Simulation summary

an isolated pair of neutral Be and Ru atoms (lowest electronic state found, relative to the separate atoms) was studied in scalar-relativistic MP2 (remark: not checked against measurements), where its interaction energy (0.4 Å apart) equals 724.0 eV, its interaction energy (0.45 Å apart) equals 519.6 eV, its interaction energy (0.5 Å apart) equals 382.0 eV, its interaction energy (0.6 Å apart) equals 218.5 eV, its interaction energy (0.7 Å apart) equals 129.9 eV and its interaction energy (0.8 Å apart) equals 77.32 eV.